Computed values

compound & space group & system & functional & remark & result \\
\hline
α-cristobalite SiO$_{2}$(101) with a single-silanol density of 4.9 nm⁻² & - & band of the O-H stretch of hydrogen-bonded OH bonded to Si (one mode per cell) at the reacting site after the step B-O-H* + Hf(NMe2)4 → B-O-Hf(NMe2)3* + HNMe2 (earlier: BCl3 binds at O-H and loses Cl as HCl, then H2O replaces the grafted group's Cl with OH, releasing HCl (twice)), cell area 1.6 nm² & r2SCAN+rVV10 & such values missed their lab check in r2SCAN+rVV10; the product may have lower forms & ω$_{harm}$ 3378 cm-1; ω$_{harm}$ (D in place of H) 2465 cm-1 \\
adsorbate-free Mo(110) & - & band of the bend of CH bonded to two C and two Mo (mixed with the bend of CH bonded to two C and Mo; the 4th highest in wavenumber of 5 such; 2 modes per cell) at the reacting site after the step C5H5* → C5H4* + H* (earlier: Cp is adsorbed alone), cell area 1.1 nm² & rev-vdW-DF2 & such values missed their lab check in r2SCAN+rVV10; the product may have lower forms & harmonic vibrational frequency (intensity-weighted average) 869 cm-1 \\
clean (2 × 1) Si(001) surface & - & band of the scissor of SiH2 bonded to Cl and Ge (one mode per cell) at the reacting site after the step SiH3Cl(g) → SiH2Cl* + H* (at neighbouring atoms of two dimers in one row (bare Si and bare Ge)), cell area 2.4 nm² & r2SCAN+rVV10 & the product may have lower forms & ω$_{harm}$ 930 cm-1; ω$_{harm}$ (D in place of H) 674 cm-1 \\
(0001) surface of β-Si$_{3}$N$_{4}$ bearing 6.0 NH$_{2}$ and 6.0 NH per square nanometer & - & band of the bend of NH bonded to two Si (one mode per cell) at the reacting site after the step N-H* + SiPh(OMe)3 → N-SiPh(OMe)2* + MeOH, cell area 1.5 nm² & PBEsol & such values missed their lab check in r2SCAN+rVV10; the product may have lower forms & ω$_{harm}$ 1209 cm-1 \\
adsorbate-free Ru(0001) & - & band of the rock of CH3 bonded to Si (mixed with the rock of CH3 bonded to Ru and Si; the lower in wavenumber of 2 such; one mode per cell) at the reacting site before the step SiMe3* → SiMe2* + Me* (earlier: SiMe3(NMe2) dissociates at its bond to NMe2), cell area 1.0 nm² & rev-vdW-DF2 & such values missed their lab check in r2SCAN+rVV10 & ω$_{harm}$ 695 cm-1 \\
wurtzite GaN & - & gallium vacancy paired with gallium-site boron, charge 0, C1 symmetry, local vibrational mode: the 6th highest of 6, mostly of atoms other than the defect's B, in a phonon gap & r²SCAN & its lab check passed, but had no case like this; the ground state's spin is unsure & harmonic vibrational wavenumber 361 cm-1; harmonic wavenumber ν̃ after ¹¹B → ¹⁰B isotope substitution of the defect boron atom 362 cm-1; ν̃_harm (¹⁴N → ¹⁵N at an N 1.59 Å from the defect B) 355 cm-1 \\
hydroxylated monoclinic HfO2(-111), with 2.3 terminal OH and 2.3 bridging OH per nm² & - & band of the bend of CH bonded to two C and Hf (mixed with the bend of OH bonded to two Hf; the 6th highest in wavenumber of 6 such; 7 modes per cell) at the reacting site after the step O-H* + HfCp2Cl2 → O-Hf(C5H5)2Cl* + HCl, 1.3 nm² cell & rev-vdW-DF2 & such values missed their lab check in r2SCAN+rVV10; the product may have lower forms & harmonic vibrational frequency (intensity-weighted average) 797 cm-1 \\
adsorbate-free Ir(111) & - & band of the rock of CH3 bonded to N (the 2nd highest in wavenumber of 3 such; one mode per cell) at the reacting site before the step NMe2* + H* → HNMe2 (earlier: HNMe2 dissociates at a bond to H), cell area 1.0 nm² & r2SCAN+rVV10 & such values missed their lab check in r2SCAN+rVV10 & ω$_{harm}$ 1127 cm-1; ω$_{harm}$ (D in place of H) 925 cm-1 \\
(0001)-oriented SiC (4H polytype) with one hydrogen atom bonded to each uppermost silicon atom & - & gain peak (mostly the rock of CH3 bonded to N; the highest in wavenumber of 3 such) in the infrared difference spectrum (after less before, reacting groups only, field normal to the surface, 20 cm-1 line width) of the step Si-H* + Hf(NMe2)4 → Si-Hf(NMe2)3* + HNMe2, cell area 1.0 nm² & r2SCAN+rVV10 & the product may have lower forms & ω$_{harm}$ 1277 cm-1 \\
ZrSiO$_{4}$ & I4$_{1}$/amd & silicon vacancy paired with silicon-site phosphorus, charge 0, Cs symmetry, local vibrational mode: the highest of 2, mainly a stretch of O-O & PBEsol at r2SCAN's lattice & its lab check passed, but had no case like this & harmonic vibrational wavenumber 1219 cm-1 \\
hydroxyl-terminated α-Al$_{2}$O$_{3}$(0001) (15.3 μ-OH/nm²) & - & band of the O-H stretch of hydrogen-bonded OH bonded to two Al (2 modes per cell) at the reacting site before the step O-H* + (O)2HfCl2* → (O)3HfCl* + HCl (earlier: HfCl4 binds at O-H and loses Cl as HCl, then the grafted group loses Cl as HCl to another O-H), cell area 1.4 nm² & PBEsol & such values missed their lab check in r2SCAN+rVV10 & harmonic vibrational frequency (intensity-weighted average) 3416 cm-1 \\
zinc blende ZnS & F$\bar{4}$3m & zinc vacancy paired with zinc-site aluminum, charge -1, Cs symmetry, local vibrational mode: the 3rd highest of 5 found about its light atoms & r²SCAN & the defect has a further local mode, which wasn't calculated & harmonic vibrational wavenumber 413 cm-1; vibrational wavenumber in the harmonic approximation using a cell with 64 sites and a single k point 415 cm-1; harmonic vibrational wavenumber after ³²S → ³⁴S substitution of one S atom 2.30 Å from the Al of the defect 410 cm-1 \\
wurtzite AlN & P6$_{3}$mc & aluminum-site calcium paired with aluminum-site boron, charge +1, C1 symmetry, local vibrational mode: the highest of 2, mainly a stretch of N-B & r²SCAN & - & harmonic vibrational wavenumber 1126 cm-1; harmonic wavenumber ν̃ after ¹¹B → ¹⁰B isotope substitution of the defect boron atom 1160 cm-1; ν̃_harm (¹⁴N → ¹⁵N at an N 1.45 Å from the defect B) 1113 cm-1 \\
amorphous InGaZnO$_{4}$ slab bearing 6.9 OH per square nanometer of surface & - & loss peak (mostly the bend of OH bonded to Ga and In) in the infrared difference spectrum (after less before, reacting groups only, field normal to the surface, 20 cm-1 line width) of the step O-AlCl2* + H2O → O-AlCl(OH)* + HCl (earlier: AlCl3 monomer binds at O-H and loses Cl as HCl), cell area 1.2 nm² & r2SCAN+rVV10 & such values missed their lab check in r2SCAN+rVV10; one small patch, and a learned potential made the glass; noisy force constants; the product may have lower forms & ω$_{harm}$ 1089 cm-1 \\
hydroxylated ($\bar{1}$11) face of monoclinic-phase ZrO$_{2}$ with bridge-bonded OH at an areal density of 4.5 nm⁻² & - & band of the Hf-O stretch of O bonded to Hf and three Zr (mixed with the Zr-O stretch of O bonded to Hf and three Zr; Zr-O stretch of O bonded to Hf and Zr; one mode per cell) at the reacting site before the step O-HfCl3* + H2O → O-HfCl2(OH)* + HCl (earlier: HfCl4 binds at O-H and loses Cl as HCl), cell area 1.3 nm² & r2SCAN+rVV10 & such values missed their lab check in r2SCAN+rVV10; less sure, as it couples to atoms that were held & ω$_{harm}$ 530 cm-1; ω$_{harm}$ (D in place of H) 533 cm-1 \\
clean (2 × 1) Ge(001) surface & - & band of the Ge-B stretch of BH2 bonded to two Ge (the lower in wavenumber of 2 such; one mode per cell) at the reacting site after the step BH3(g) → BH2* + H* (at the two atoms of one dimer (bare Ge and bare Ge)), cell area 2.6 nm² & rev-vdW-DF2 & other bonds also changed, which the equation doesn't show; the product may have lower forms & ω$_{harm}$ 381 cm-1 \\
zinc blende GaAs & F$\bar{4}$3m & gallium-site zinc paired with gallium-site boron, charge -1, Cs symmetry, local vibrational mode: the 3rd highest of 3 & PBEsol at r2SCAN's lattice & - & vibrational wavenumber in the harmonic approximation using a cell with 64 sites and a single k point 474 cm-1 \\